{"formula": "hydroxylated MgO(111), with 13.1 bridging OH per nm²", "case": "band of the O-H stretch of OH bonded to three Mg (4 modes per cell) at the reacting site before the step O-H* + SiMe3(NMe2) → O-SiMe3* + HNMe2, cell covering 0.9 square nanometres", "xc": "r²SCAN+rVV10", "remark": "not checked against measurements", "infrared band strength per cell for out-of-plane polarisation [km/mol]": 8.7}
{"formula": "Br substituting for N in free-standing single-layer h-BN", "xc": "rev-vdW-DF2", "remark": "such values missed their lab check", "trap level Et − Ev (2+/1+) [eV]": -1.05, "(+2/+1) charge transition level relative to the vacuum level [eV]": -7.03, "trap level Et − Ev (1+/0) [eV]": -0.48, "(+1/0) charge transition level relative to the vacuum level [eV]": -6.45, "trap level Et − Ev (0/1-) [eV]": 4.39, "(0/-1) charge transition level relative to the vacuum level [eV]": -1.58}
{"formula": "the aqueous equilibrium [Ni(C3H2O4)(H2O)4] + C3H2O4²⁻ ⇌ [Ni(C3H2O4)2(H2O)2]²⁻ + 2 H2O", "case": "ligand, in any protonation state: malonate", "xc": "ωB97M-V/SMD//B3LYP-D4 with 12 explicit outer waters", "remark": "this method missed its lab check; the method's mean absolute error on like measurements is 1.8 log units", "log10 of the complex formation constant at 25 °C": 2.8, "ΔrG⦵(25 °C) [kJ/mol]": -16.1}
{"formula": "Si-I", "case": "Tiᵢ, N↑ − N↓ equivalent to 2 μB at q = +2 and 3 μB at q = +1", "xc": "HISS", "remark": "this level is far from its measurements; such values missed their lab check", "emission FWHM at 0 K for electron capture in charge state +2 [eV]": 0.10, "0 K emission peak width (FWHM) for capture of a VBM hole by the +1 charge state [eV]": 0.10}
{"formula": "native copper oxide modeled as Cu₂O(100) with 5.6 bridging OH nm⁻²", "case": "reaction O-H* + Mo(NtBu)2(NMe2)2 → O-Mo(NtBu)(NHtBu)(NMe2)2* (Mo(NtBu)2(NMe2)2 = bis(tert-butylimido)bis(dimethylamido)molybdenum), cell footprint 1.43 nm², gas pressure set to 10 Pa", "xc": "transition-state theory on r²SCAN+rVV10", "remark": "this method missed its lab check on sticking probabilities; a higher saddle may lie on the way; an unconfirmed saddle; from a constrained structure, not a true saddle; the product can fall back, so it assumes a further step that takes 1 s; with estimated vibrations", "lg(r_net / s⁻¹) per site, competing pathways excluded, T = 150 °C": 0.7, "lg(r_net / s⁻¹) per site, competing pathways excluded, T = 250 °C": -3.1, "lg(r_net / s⁻¹) per site, competing pathways excluded, T = 350 °C": -5.7, "lg(r_net / s⁻¹) per site, competing pathways excluded, T = 450 °C": -7.6}
{"formula": "parallel-stacked bilayer InSe halfway between the AbbA BccB and AbbA CaaC stackings", "case": "with +4% biaxial strain applied, stacking notation starts at the bottom, capitals mark anions", "xc": "optB86b-vdW", "remark": "not checked against measurements; sensitive to the choice of valence shells", "relative stacking energy (AbbA BccB set to zero) [meV per unit cell]": 26.92, "interlayer spacing d (between the facing atomic planes) [Å]": 3.076}
{"formula": "GaEt3 adsorbed on β-Si3N4(0001) with 6.0 NH2 and 6.0 NH per nm²", "case": "coverage 0.67 per nm², intact", "xc": "r²SCAN+rVV10", "E_def,surf [eV]": 0.32, "deformation energy of the adsorbate [eV]": 0.35, "interaction energy between the distorted adsorbate and distorted surface [eV]": -1.88, "nonlocal dispersion component of E_ads [eV]": -0.47}
{"formula": "gaseous Ir(cod)Cp", "case": "10 Pa in 100 Pa of N2, cod: 1,5-cyclooctadiene", "xc": "unimolecular rate theory on ωB97M-V//PBE0-D3(BJ)", "remark": "this method missed its lab check on main-group rates; faster routes may be missing", "log10 of the upper limit to the total single-step unimolecular decomposition rate in s⁻¹ at 100 °C": -36.4, "log10 of the upper limit to the total single-step unimolecular decomposition rate in s⁻¹ at 200 °C": -25.0, "log10 of the upper limit to the total single-step unimolecular decomposition rate in s⁻¹ at 300 °C": -17.6, "log10 of the upper limit to the total single-step unimolecular decomposition rate in s⁻¹ at 400 °C": -12.3, "minimum possible temperature for the overall single-step unimolecular decomposition rate to reach 0.01 s⁻¹ [°C]": 750}
{"formula": "NbSi₂", "sg": "P6₂22", "case": "Si_Nb", "xc": "r2SCAN", "relaxation volume in a 162-site supercell [Å3]": 0.7, "Bader charge of the Si antisite atom [e]": -0.14}
{"formula": "α-cristobalite SiO₂(101) surface with 4.9 single silanol groups per nm²", "case": "Ge atom (in Cl3GeH2HfO3; bonded to 3 O, and to O of the surface) of the adsorbed product of the step Ge-O-H* + HfCl4 → Ge-O-HfCl3* + HCl (earlier: GeCl4 binds at O-H and loses Cl as HCl, then H2O replaces the grafted group's Cl with OH, releasing HCl (three times)), surface concentration Γ = 0.61 nm⁻²", "xc": "r²SCAN+rVV10", "remark": "the product may have lower forms", "length of the shortest germanium–oxygen bond [Å]": 1.73, "longest Ge-O bond distance [Å]": 1.75, "Ge–O(surf) bond length [Å]": 1.78, "vertical distance above the highest heavy atom of the adsorbate-free surface [Å]": 1.1}
{"formula": "AlN(10-10), with one NH2 on each top Al and one H on each top N", "case": "band of the Al-N stretch of NH2 bonded to Al (mixed with the rock of NH2 bonded to Al; motion of the slab's own bonds; the higher in wavenumber of 2 such; one mode per cell) at the reacting site before the step N-H* + Hf(NMe2)4 → N-Hf(NMe2)3* + HNMe2, 0.9 nm² cell", "xc": "r²SCAN+rVV10", "remark": "not checked against measurements", "infrared band strength per cell for out-of-plane polarisation [km/mol]": 33}
{"formula": "Ir", "sg": "Fm-3m", "case": "Ga on Ir's site at the 1/2⟨110⟩ edge dislocation, Burgers vector 1/2⟨110⟩, line along ⟨112⟩, glide plane (111), one defect per 9.4 Å of line", "xc": "r²SCAN on PBEsol geometries", "remark": "this method missed its lab check in other metals", "binding energy to the dislocation (positive = attractive) [eV]": 0.68}
{"formula": "MoSi2", "case": "step along [1-10] on the (110) surface, C11b structure, unreconstructed, one layer high, from the vicinal (1 1 -1) surface with terraces 7.8 Å wide, lowest-energy edge termination in PBEsol at midway chemical potentials, whose least coordinated atom is Si with 5 neighbours, with 1 more Si atom per period than the crystal and its terraces would have", "xc": "r²SCAN+rVV10 on rescaled PBEsol geometries", "remark": "this method missed its lab check; not converged with the slab's thickness or the k-mesh", "step energy per repeat unit at the midpoint of the pure-element chemical potential limits [meV]": 239, "step formation energy β per unit length (chemical potentials halfway between the elemental limits) [meV/Å]": 52.8, "formation energy per step period at the chemical potential of elemental molybdenum [meV]": 606, "formation energy per step period at the chemical potential of elemental silicon [meV]": -128}
{"formula": "NaCl-type AlN with La substituting 8.33% of the cations", "case": "fully relaxed, single Al₄₄La₄N₄₈ SQS", "xc": "LDA", "remark": "the same calculation in r2SCAN+rVV10 missed its lab check", "total energy relative to the wurtzite structure [meV per formula unit]": 303.0}
{"formula": "Σ59 (7-13)[11-2] symmetric tilt grain boundary in CsCl-type NiAl", "xc": "PBEsol", "remark": "not checked against measurements", "grain-boundary energy, γGB [J/m2]": 1.223}
{"formula": "gaseous ZnClBr", "case": "name: bromochlorozinc", "xc": "binary-encounter-Bethe (BEB) theory on Hartree-Fock orbitals with an ωB97M-V threshold", "remark": "not checked against measurements", "total electron impact ionisation cross-section at 100 eV [Å²]": 9.26, "total electron impact ionisation cross-section at 200 eV [Å²]": 7.36, "total electron impact ionisation cross-section at 500 eV [Å²]": 4.47, "total electron impact ionisation cross-section at 1000 eV [Å²]": 2.79}